Computed values

La₃SbN₂ (space group No. 59)
functional: DFT-r2SCAN
remark: may be too low, without LO-TO splitting
highest phonon frequency: 513 cm-1